α-cristobalite SiO2(101) with 4.9 single silanols per nm², etch step (*O)3Si(NH2) + HF(g) + H2O(g) → (*O)2SiF(NH2) + *OH + H2O(g) (HF breaking the Si-O back bond, with H2O as the proton's relay), 1.63 nm² cell; HSE06-D3(BJ)//r²SCAN+rVV10 with a ωB97M-V cluster correction (remark: r2SCAN+rVV10 missed its lab check on barriers; a better way to the gas may need less; a proton is already shared or passed in the adsorbed state; other bonds change too); ΔE_overall (maximum of later-state minus earlier-state energy, incl. desorption): 1.77 eV